1. Ta3Au4 (space group I4/mmm), (001) surface: r2SCAN surface energy γ 1.22 J/m^2
2. Cd₃I₅ (space group P3m1, #156): HSE06 computed minimum direct band gap 2.94 eV
3. ordered Ba₁.₅Sr₀.₅Ge (space group P2₁/m, #11), (100) slab: RPBE RPBE E_ads(NH₃, molecular) -0.43 eV
4. SmCo₂P₂ (space group Pnma, #62): r2SCAN (remark: 4f moments left out) net spin moment 0.00 μB per atom